DFT results

1. wurtzite CdS [P63mc], (10-10) surface, 10.9 Å film: PBE+D3 (remark: doubtful: it includes the strain energy of another functional's geometry) E_surf 0.5 J/m2
2. alpha-GeTe [R3m], (11-20) surface, 6.2 Å film: SevenNet-l3i5 (machine-learned potential) E_surf 0.4 J/m2
3. CoCuAl2 [Pmn21], (100) surface, 6.2 Å film: MACE-MPA-0 (machine-learned potential) E_surf 1.4 J/m2
4. RuZrSi2(0 1 0) surface [Pmc21, #26], 21.2 Å slab: GGA-PBE (remark: doubtful: it includes the strain energy of another functional's geometry) E_surf 2.5 J/m2
5. alpha-Ta(1 1 1) surface, 12.5 Å slab: MACE-MPA-0 (machine-learned potential) E_surf 2.7 J/m2 [measured: Ta (bcc, Im-3m): mean surface energy = 2.8 J/m²]
6. CuNi(11-20) surface [P-6m2, #187], 7.4 Å slab: EAM (force field) E_surf 1.8 J/m2
7. HfZrO4 [Pmmn], (010) surface, 7.1 Å film: revPBE (remark: doubtful: it includes the strain energy of another functional's geometry) E_surf 0.7 J/m2
8. SnSiO4 [Cmmm], (010) surface, 13.0 Å film: GGA-PBE E_surf 1.0 J/m2
9. WVCN(11-20) surface [R3m, #160], 4.5 Å slab: r2SCAN+rVV10 (remark: doubtful: it includes the strain energy of another functional's geometry) E_surf 2.9 J/m2
10. γ-AlTi(1 1 0) surface [P4/mmm, #123], 10.0 Å slab: EAM (force field) E_surf 1.2 J/m2
11. rock-salt ScP(0 0 1) surface, 15.9 Å slab: BLYP (remark: doubtful: it includes the strain energy of another functional's geometry) E_surf 0.5 J/m2
12. AlB2-type LuB2(11-20) surface, 9.6 Å slab: rev-vdW-DF2 (remark: doubtful: it includes the strain energy of another functional's geometry) E_surf 2.8 J/m2